Computed values

| formula | case | theory | remark | nearest Ta neighbour distance from the Ru solute [Å] | nearest Cu neighbour distance from the Ru solute [Å] | Bader charge of the Ru solute [e] | Voronoi polyhedral volume of the Ru solute atom [Å^3] |
|---|---|---|---|---|---|---|---|
| Ru at the coincidence interface of Cu(111) with Ta-terminated rock-salt TaN(111) | most stable site, one solute atom per 0.72 nm², matched at 13:9 surface cells, rotated by 13.9°, TaN strained by -2.3% and -2.3% | r2SCAN | an idealized interface, with no sites tried inside the TaN; the partner has distorted | 2.45 | 2.52 | -0.66 | 13.1 |